Crystal  Case  Functional  Remark  Switching-induced shift of the electron injection barrier (P away from minus toward the electrode) [eV]
shorted metal-ferroelectric-metal structure of Pca2_1 Hf₀.₅Zr₀.₅O₂(111) with Ru(0001) as top and bottom electrodes  single-domain ordered-alloy slab with 8 cation planes, hexagonal close-packed ruthenium strained to match it, abrupt contacts, P = 0 for cubic fluorite  PBEsol on r2SCAN+rVV10 geometries  the same calculation in r2SCAN+rVV10 missed its lab check; includes any change in the interface's bonding  -0.19